{"compound": "tetragonal zirconium silicate (ZrSiO4)", "space_group": "I41/amd", "system": "La_{Zr}-P_{Si}, charge -2", "method": "DFT-r2SCAN", "remark": "such values missed their lab check", "initial-state chemical shift of the oxygen 1s binding energy, referenced to the perfect lattice, for the atom with the higher value of 2 distinct kinds lying 4.6 Å from the centre of the defect [eV]": -0.69}
{"compound": "alpha-quartz silica", "system": "Hf_{Si}-V_{O}, charge +2", "method": "DFT-r2SCAN", "remark": "such values missed their lab check; an unsure alignment", "initial-state O 1s core-level shift ΔE_B with respect to the perfect crystal for the atom at 2.4 Å from the defect centre [eV]": 1.05, "O 1s binding energy shift from the defect-free crystal in the initial-state approximation, for one atom 2.7 Å from the defect centre (lower value of 2 site types at this distance) [eV]": 0.92, "initial-state chemical shift of the oxygen 1s binding energy, referenced to the perfect lattice, for the atom with the higher value of 2 distinct kinds lying 2.7 Å from the centre of the defect [eV]": 1.69, "initial-state Si 2p core-level shift ΔE_B with respect to the perfect crystal for the atom at 2.9 Å from the defect centre [eV]": 2.23, "initial-state O 1s core-level shift ΔE_B with respect to the perfect crystal for the atom at 2.9 Å from the defect centre [eV]": 1.80, "initial-state O 1s core-level shift ΔE_B with respect to the perfect crystal for the atom at 3.0 Å from the defect centre [eV]": 0.88}
{"compound": "quartz-type germanium dioxide", "system": "P_{Ge}-V_{O}, charge -1", "method": "DFT-r2SCAN", "remark": "such values missed their lab check", "initial-state O 1s core-level shift ΔE_B with respect to the perfect crystal for the atom at 0.1 Å from the defect centre [eV]": -1.66, "average change in oxygen 1s binding energy from its perfect-crystal value for 2 atoms 2.5 Å from the defect center (initial-state approximation) [eV]": 0.12, "initial-state O 1s core-level shift ΔE_B with respect to the perfect crystal for the atom at 2.8 Å from the defect centre [eV]": 0.28, "Ge 2p binding energy shift from the defect-free crystal in the initial-state approximation, for one atom 2.8 Å from the defect centre (lower value of 2 site types at this distance) [eV]": -0.37, "initial-state chemical shift of the germanium 2p binding energy, referenced to the perfect lattice, for the atom with the higher value of 2 distinct kinds lying 2.8 Å from the centre of the defect [eV]": -0.09, "initial-state Ge 2p core-level shift ΔE_B with respect to the perfect crystal for the atom at 2.9 Å from the defect centre [eV]": -2.76}
{"compound": "m-hafnium oxide", "system": "S_{O}-Zr_{Hf}, charge 0, on the O site with 3 Hf at 2.04 to 2.14 Å", "method": "DFT-r2SCAN", "remark": "such values missed their lab check", "initial-state O 1s core-level shift ΔE_B with respect to the perfect crystal for the atom at 4.6 Å from the defect centre [eV]": 0.18, "initial-state O 1s core-level shift ΔE_B with respect to the perfect crystal for the atom at 4.9 Å from the defect centre [eV]": 0.26}
{"compound": "hexagonal lanthanum oxide", "space_group": "P-3m1", "system": "Y_{La}-Y_{La}, charge 0", "method": "DFT-r2SCAN", "remark": "such values missed their lab check", "average change in oxygen 1s binding energy from its perfect-crystal value for 2 atoms 1.4 Å from the defect center (initial-state approximation) [eV]": -0.11, "average change in oxygen 1s binding energy from its perfect-crystal value for 4 atoms 3.0 Å from the defect center (initial-state approximation) [eV]": -0.03, "average change in oxygen 1s binding energy from its perfect-crystal value for 4 atoms 3.5 Å from the defect center (initial-state approximation) [eV]": -0.02, "initial-state O 1s core-level shift ΔE_B with respect to the perfect crystal for the atom at 4.5 Å from the defect centre [eV]": -0.04, "initial-state O 1s core-level shift ΔE_B with respect to the perfect crystal for the atom at 4.6 Å from the defect centre [eV]": -0.04}
{"compound": "m-zirconia", "system": "Cl_{O}-Sc_{Zr}, charge 0, on the O site with 3 Zr at 2.05 to 2.16 Å", "method": "DFT-r2SCAN", "remark": "such values missed their lab check", "average change in oxygen 1s binding energy from its perfect-crystal value for 2 atoms 3.5 Å from the defect center (initial-state approximation) [eV]": -0.02, "initial-state O 1s core-level shift ΔE_B with respect to the perfect crystal for the atom at 3.8 Å from the defect centre [eV]": 0.03, "initial-state O 1s core-level shift ΔE_B with respect to the perfect crystal for the atom at 3.9 Å from the defect centre [eV]": 0.00, "average change in oxygen 1s binding energy from its perfect-crystal value for 2 atoms 5.0 Å from the defect center (initial-state approximation) [eV]": 0.20, "initial-state O 1s core-level shift ΔE_B with respect to the perfect crystal for the atom at 5.4 Å from the defect centre [eV]": 0.25}
{"compound": "tetragonal strontium titanate", "system": "F_{O}-Mg_{Ti}, charge -1, on the O site with 2 Ti at 1.96 Å and 4 Sr at 2.76 Å", "method": "DFT-r2SCAN", "remark": "such values missed their lab check", "average change in oxygen 1s binding energy from its perfect-crystal value for 4 atoms 2.2 Å from the defect center (initial-state approximation) [eV]": -0.32, "initial-state O 1s core-level shift ΔE_B with respect to the perfect crystal for the atom at 3.0 Å from the defect centre [eV]": -0.29, "initial-state O 1s core-level shift ΔE_B with respect to the perfect crystal for the atom at 3.4 Å from the defect centre [eV]": 0.03, "average change in oxygen 1s binding energy from its perfect-crystal value for 2 atoms 3.5 Å from the defect center (initial-state approximation) [eV]": 0.01, "initial-state O 1s core-level shift ΔE_B with respect to the perfect crystal for the atom at 3.6 Å from the defect centre [eV]": 0.05, "initial-state O 1s core-level shift ΔE_B with respect to the perfect crystal for the atom at 4.9 Å from the defect centre [eV]": 0.39}